Compound & Symmetry & Case & Theory & Result \\
\hline
La2Ru2GeSi & P4mm & at 8 GPa & DFT (r2SCAN) & min. optical phonon freq. at Γ (imag. as negative) 102.5 cm⁻¹ \\
C5 Mo1 Si3 Ti1 & P3m1, #156 & - & SevenNet-0 (machine-learned potential) & min. optical phonon freq. at Γ (imag. as negative) 63.98 cm⁻¹ \\
Al2 Mo3 W3 & P$\bar{4}$m2, #115 & - & DFT (PBEsol) & min. optical phonon freq. at Γ (imag. as negative) 76.52 cm⁻¹ \\
VCoSi & F-43m & +0.8% biaxial strain in the (001) plane & DFT (PBEsol) & min. optical phonon freq. at Γ (imag. as negative) 299.8 cm⁻¹; average κ$_{L}$ at 300 K 54.51 W/mK; phonon thermal conductivity perpendicular to the c-axis at 300 K 53.77 W/mK; lattice thermal conductivity parallel to c (300 K) 56.01 W/mK; orientation-averaged phonon thermal conductivity at 300 K for isotopically pure material 55.26 W/mK \\